Within DFT-HSE06, orthorhombic ordered Hf0.5Ti0.5N (space group Pmma) (remark: doubtful: it includes the strain energy of another functional's geometry) is found to have a ΔHf of -1.70 eV per atom.
Within DFT-HSE06, tetragonal SrTiNiAs2 (space group I-4m2) (remark: doubtful) is found to have a computed lowest direct bandgap of 0.600 eV.
Within DFT-PBEsol, orthorhombic CdInAlO4 (space group Imma) is found to have an effective mass of electrons of 0.22 m_e.
Ta4Co3 (space group P6/mmm) was studied in PET-OMat-S (machine-learned potential) (remark: without LO-TO splitting), where its highest optical phonon frequency at Γ equals 289 1/cm.
Within rVV10, monoclinic ordered SnS1.25Se0.75 (space group Pm) is found to have a volume per atom of 24.9 A^3/atom.
Within WC, orthorhombic InGaB2N4 (space group Amm2) (ε_[010] = +2.4%, uniaxial) is found to have a computed E_gap of 1.77 eV.
orthorhombic ordered Cd0.5Mg0.5S (space group Pmn21) (ε_[001] = -1.2%, uniaxial) was studied in DFT-PBEsol, where its static εr equals 8.0.
BaSrMgWO6 (space group F-43m) (at 2.5 GPa) was studied in DFT-r2SCAN, where its volume per atom equals 12.7 A^3/atom.
Within HLE16, monoclinic MgCd3SeSTe2 (space group Pm) is found to have an effective mass of electrons of 0.21 m_e.
Within DFT-r2SCAN, monoclinic Cu2CdSnSSe3 (space group Cm) (ε_[010] = +3%, uniaxial) is found to have a lowest optical phonon frequency at Γ (imaginary shown as negative) of 50.38 1/cm.
Sc2IrCu (space group Fm-3m) was studied in vdW-DF-cx, where its volume per atom equals 16.4 A^3/atom.
AuCuInGaSe4 (space group I-4) was studied in DFT-PBEsol, where its ΔHf equals -0.35 eV per atom.
Within DFT-r2SCAN, tetragonal RbMgH2F (space group P4/mmm) is found to have an average ε∞ of 2.859, a directionally averaged long-wavelength refractive index of 1.691 and a double refraction (ne − no) of -0.079.
InGa2N2As (space group P3m1) (+3.6% biaxial strain in the (10-10) plane) was studied in DFT-r2SCAN, where its computed E_gap equals 0.00 eV.
Within DFT-HSE06, RuAsS (space group P21/c) (on the lattice of RuAsSe) is found to have a computed E_gap of 1.60 eV. As measured, unstrained RuAsS (arsenopyrite type, P21/c) has an optical gap of 1.2 eV (298 K, approximate, diffuse reflectance).
Within HSE12, rhombohedral RbSnP (space group R3m) is found to have a volume per atom of 31.3 A^3/atom.